Computed values

We ran PBEsol ΔSCF on r2SCAN+rVV10 geometries on an O atom (in CHO2Ru; bonded to C and Ru; accepting an H bond from O; one of 2 alike) of the adsorbed product of the step O-Ru(C5H5)* + HCOOH → O-Ru(O2CH)* + CpH (earlier: RuCp2 binds at O-H and loses Cp as CpH) on α-cristobalite SiO2(101) slab with single (Q3) silanols at a coverage of 4.9 nm⁻² (adsorbate coverage of 0.61 per nm²) (remark: its lab check passed, but had no case like this; the product may have lower forms) and found that its O 1s BE (vs. E_vac of the adsorbate-free surface, one-point calibration to experiment) is 538.39 eV and its O 1s CLS relative to the substrate component is 0.45 eV.
We ran HSE06 ΔSCF on r2SCAN+rVV10 geometries on a surface O atom (bonded to 2 H and Hf; donating an H bond to Cl, donating an H bond to O; 1.2 Å below the adsorbate-free surface's top heavy atom) beside intact adsorbed GaCl3 on amorphous HfO2 surface at a coverage of 6.7 OH per nm² (adsorbate coverage of 0.84 per nm²) (remark: its lab check passed, but had no case like this; one small patch, and a learned potential made the glass; a bond of the surface opens) and found that its O 1s BE (vs. E_vac of the adsorbate-free surface, one-point calibration to experiment) is 537.72 eV and its O 1s CLS relative to the substrate component is 3.37 eV.
We ran PBEsol ΔSCF on r2SCAN+rVV10 geometries on a surface O atom (bonded to H and 2 Zn; accepting an H bond from O; 0.3 Å above the adsorbate-free surface's top heavy atom) beside intact adsorbed SiH2Cl2 on hydroxylated wurtzite ZnO(0001), with 5.6 bridging OH per nm² (coverage 0.92 per nm²) (remark: its lab check passed, but had no case like this; the slab has an unscreened polarization field; the slab's own field lowers the top's lines by roughly 0.2 eV against the substrate's; at best metastable, as a reacted form is lower; a bond of the surface opens) and found that its O 1s BE (vs. E_vac of the adsorbate-free surface, one-point calibration to experiment) is 534.58 eV and its O 1s CLS relative to the substrate component is 1.06 eV.
When a surface O atom (bonded to In, and to C of the adsorbate; 1.0 Å above the adsorbate-free surface's top heavy atom) beside intact adsorbed HCOOH on adsorbate-free In2O3(111) in the bixbyite structure (adsorbate coverage of 0.56 per nm²) is calculated with PBEsol ΔSCF on r2SCAN+rVV10 geometries (remark: at best metastable, as a reacted form is lower; a bond of the surface opens), the O 1s BE (vs. E_vac of the adsorbate-free surface, one-point calibration to experiment) is 535.64 eV and the O 1s CLS relative to the substrate component is 0.53 eV.
When a surface O atom (bonded to 2 H and Ti; donating 2 H bonds to Cl; 0.4 Å above the adsorbate-free surface's top heavy atom) beside intact adsorbed TiCl4 on TiO2(001) (anatase, hydroxylated, terminal OH at 4.7 nm⁻²) (adsorbate coverage of 0.78 per nm²) is calculated with r2SCAN ΔSCF on r2SCAN+rVV10 geometries (remark: its lab check passed, but had no case like this; the real surface's full reconstruction is left out; a bond of the surface opens), the O 1s BE (vs. E_vac of the adsorbate-free surface, one-point calibration to experiment) is 539.85 eV, the O 1s CLS relative to the substrate component is 4.19 eV, the initial-state part of BE(O 1s) − BE(substrate O 1s) is 1.61 eV and the ΔBE_final(O 1s) vs. substrate peak is 2.58 eV.
When a surface O atom (bonded to 2 Zr, and to C of the adsorbate; level with the adsorbate-free surface's top heavy atom) beside intact adsorbed acetone on bare monoclinic ZrO2(-111) (coverage 0.75 per nm²) is calculated with r2SCAN ΔSCF on r2SCAN+rVV10 geometries (remark: its lab check passed, but had no case like this; a bond of the surface opens), the O 1s BE (vs. E_vac of the adsorbate-free surface, one-point calibration to experiment) is 536.26 eV, the O 1s CLS relative to the substrate component is 1.11 eV, the initial-state part of BE(O 1s) − BE(substrate O 1s) is 0.60 eV and the ΔBE_final(O 1s) vs. substrate peak is 0.51 eV.
When a surface O atom (bonded to H and 2 Al, and to Ga of the adsorbate; donating an H bond to O; 0.1 Å above the adsorbate-free surface's top heavy atom) beside intact adsorbed Ga(NMe2)3 on hydroxylated α-Al2O3(0001) slab carrying 15.3 bridging OH groups per square nanometer of surface (adsorbate coverage of 0.73 per nm²) is calculated with PBEsol ΔSCF on r2SCAN+rVV10 geometries (remark: its lab check passed, but had no case like this), the O 1s BE (vs. E_vac of the adsorbate-free surface, one-point calibration to experiment) is 536.13 eV and the O 1s CLS relative to the substrate component is 1.79 eV.
We ran PBEsol ΔSCF on r2SCAN+rVV10 geometries on a surface O atom (bonded to H and 2 La; accepting an H bond from O, donating an H bond to O; 0.4 Å below the adsorbate-free surface's top heavy atom) beside the adsorbed product of the step OH* + H2O2 → OOH* + H2O on hydroxylated hexagonal La2O3(0001), with 10.0 OH per nm² (coverage 0.83 per nm²) (remark: its lab check passed, but had no case like this; one of several forms of this termination; the surface is metastable, as it has a lower form; the product may have lower forms; a little less sure, as it converged slowly) and found that its O 1s BE (vs. E_vac of the adsorbate-free surface, one-point calibration to experiment) is 534.46 eV.
When a surface O atom (bonded to Ga and In, and to In of the adsorbate; 2.0 Å below the adsorbate-free surface's top heavy atom; one of 2 alike) beside the adsorbed product of the step O-InCl2* + H2O → O-InCl(OH)* + HCl (earlier: InCl3 monomer binds at O-H and loses Cl as HCl) on amorphous InGaZnO4 surface at a coverage of 6.9 OH per nm² (adsorbate coverage of 0.86 per nm²) is calculated with HSE06 ΔSCF on r2SCAN+rVV10 geometries (remark: its lab check passed, but had no case like this; one small patch, and a learned potential made the glass; the surface is metastable, as it has a lower form; the product may have lower forms), the O 1s BE (vs. E_vac of the adsorbate-free surface, one-point calibration to experiment) is 535.02 eV and the O 1s CLS relative to the substrate component is 0.48 eV.
When an O atom (bonded to C and Ir; one of 3 alike) of intact adsorbed Ir(acac)3 on pristine Ir(111) (adsorbate coverage of 0.63 per nm²) is calculated with PBEsol ΔSCF on r2SCAN+rVV10 geometries (remark: its lab check passed, but had no case like this; a charge-transfer final state, so the main line may lie higher), the E_B(O 1s) (E_F = 0, calibrated to one experimental line) is 532.05 eV.